DFT results

- ZrTi3Si2Ge2 [Pm]: r²SCAN shortest distance from Si to its first shell of neighbours 2.403 Å, longest distance from Si to its first shell of neighbours 2.827 Å
- NiRu [P4/mmm]: r²SCAN (remark: without LO-TO splitting) highest zone-center phonon frequency 235 cm⁻¹
- BaCuSnTe4 [I-4]: PET-OMat-S (machine-learned potential) volume 33.8 Å³ per atom
- Hf6FeTeS [P-6]: PET-OMat-S (machine-learned potential) volume 19.3 Å³ per atom
- ordered W0.5Mo0.5S1.5Se0.5 [P3m1]: PET-OMAD-S+D3(BJ) (machine-learned potential) volume 16.9 Å³ per atom
- Fe8Co7Ni [P4/mmm], (001) biaxial strain, ε = +1%: GGA-PBE density of states within about 0.4 eV of the Fermi level 0.818 states/eV per atom, spin polarisation near the Fermi level -63.32 %, largest spin moment on one atom 2.780 μB, energy relative to the unstrained cell 1.424 meV/atom, mean in-plane stress, positive in tension 2.035 GPa
- manganese selenide (MnSe) [R-3m]: GGA-PBE density 5.655 g/cm³, mean distance to the nearest neighbour 2.699 Å, lattice constant a 3.823 Å, lattice constant c 9.322 Å, mean distance from the Se site to its 6 nearest neighbours 2.699 Å [experiment: MnSe (cubic, Fm-3m): density 5.59 g/cm³ (288 K)]
- Al3P2As [P3m1]: GFN1-xTB (tight binding) bulk modulus 69 GPa
- ordered Si0.5Ge0.5 [P-6m2]: DFT-LDA volume 20.7 Å³ per atom
- SmCrGe3 [P63/mmc]: GGA-PBEsol net magnetic moment 1.40 μB per atom
- ZrNi3 [Pm-3m]: GGA-PBEsol density 8.790 g/cm³, mean distance to the nearest neighbour 2.614 Å, lattice constant a 3.696 Å, mean distance from the Zr site to its 12 nearest neighbours 2.614 Å [experiment: ZrNi3 (P63/mmc): density 8.3 g/cm³]
- A-type Y2O3 [P-3m1]: r²SCAN calculated smallest direct gap 5.305 eV [experiment: Y2O3 (Ia-3): band gap 5.8 eV]
- PtPd3SiGe3 [Pm], -1% biaxial strain in the (001) plane: GGA-PBE density of states within about 0.2 eV of the Fermi level 0.270 states/eV per atom, energy relative to the unstrained cell 1.892 meV/atom, mean in-plane stress, positive in tension -1.916 GPa
- ordered Hf0.5Zr0.5SnS4 [Pm]: HSE06+D3(BJ)-ATM calculated band gap 1.65 eV
- TiWSi4 [Amm2]: GGA-PBE calculated band gap 0.00 eV
- CrOF, free-standing 2D crystal: HSE electron affinity 4.31 eV